Computed values

| Compound | Space group | Theory | Resistivity times mean free path along worst axis [×10⁻¹⁶ Ω m²] |
|---|---|---|---|
| monoclinic HfZr2Pd4As4 | Pm | r2SCAN meta-GGA | 272 |